GGA-PBEsol gives Ge<sub>7</sub>C (space group C2/m) an atomic volume of 19.9 Å³ per atom.
CHGNet 0.3.0+D3(BJ) (machine-learned potential) predicts that InAlP<sub>2</sub> (space group P-4m2) (-1% biaxial strain in the (001) plane) has an atomic volume of 22.1 Å³ per atom.
r2SCAN meta-GGA gives K<sub>2</sub>TaVO<sub>6</sub> (space group P4/mmm) an atomic volume of 11.9 Å³ per atom.
DFT-LDA gives Pb2ZrSnO6 (space group P4mm) an atomic volume of 13.7 Å³ per atom.
WC gives Ba<sub>2</sub>ZrTiO<sub>6</sub> (space group Fm-3m) (+1.5% biaxial strain in the (001) plane) an atomic volume of 13.9 Å³ per atom.
DFT-LDA gives wurtzite SiGe (space group P6<sub>3</sub>mc) an atomic volume of 20.6 Å³ per atom.
PET-OMat-S (machine-learned potential) predicts that Fe<sub>2</sub>CoNi (space group P4/mmm) has an atomic volume of 11.4 Å³ per atom.
SevenNet-0 (machine-learned potential) predicts that Tl<sub>2</sub>InGaSe<sub>4</sub> (space group I-42m) (+3% uniaxial strain along [001]) has an atomic volume of 29.2 Å³ per atom.
DFT-LDA predicts that GST124 (space group R3m) has an atomic volume of 29.8 Å³ per atom.
GGA-PBEsol predicts that Pb<sub>2</sub>SnTiO<sub>6</sub> (space group Amm2) has an atomic volume of 13.1 Å³ per atom.
GFN1-xTB (tight binding) predicts that WMoS<sub>2</sub>Se<sub>2</sub> (space group Cm) (-0.8% uniaxial strain along [010]) has an atomic volume of 18.0 Å³ per atom.
GGA-PBE predicts that magnesium peroxide (space group R-3m) has an atomic volume of 10.3 Å³ per atom.
SevenNet-0 (machine-learned potential) gives MgHf<sub>2</sub>O<sub>5</sub> (space group Cmcm) an atomic volume of 13.5 Å³ per atom.
PET-MAD-S 1.6 (machine-learned potential) gives LaYAl2O6 (space group R32) (+2% uniaxial strain along [0001]) an atomic volume of 10.7 Å³ per atom.
rVV10 gives Mn<sub>2</sub>SSe (space group P4mm) (+1.5% biaxial strain in the (001) plane) an atomic volume of 21.2 Å³ per atom.
GGA-PBEsol gives SnSiS (space group P4/nmm) (at 6 GPa) an atomic volume of 18.3 Å³ per atom.